Calculated properties

## hexagonal CeAuGe (P63mc, No. 186)
DFT (r2SCAN) results
magnetic moment per atom: 0.00 μB per atom

## hexagonal Zr2Mn12P7 (P-6, No. 174)
DFT (r2SCAN) results
magnetic moment per atom: 0.00 μB per atom

## ScFeRh2 (P4/mmm)
DFT (r2SCAN) results
magnetic moment per atom: 0.00 μB per atom

## tetragonal Ti4CoGe (P4/mcc, No. 124)
DFT (r2SCAN) results
magnetic moment per atom: 0.00 μB per atom

## EuZnH4 (Pnma)
DFT (r2SCAN) results
magnetic moment per atom: 1.17 μB per atom

## monoclinic Bi2Pd3O8 (C2/m, No. 12)
DFT (r2SCAN) results
magnetic moment per atom: 0.00 μB per atom

## tetragonal Sr2FeTiO6 (P4/mmm, No. 123)
r2SCAN+U results
magnetic moment per atom: 0.40 μB per atom

## tetragonal Sr3Sn2 (P4/mbm, No. 127)
DFT (r2SCAN) results
magnetic moment per atom: 0.12 μB per atom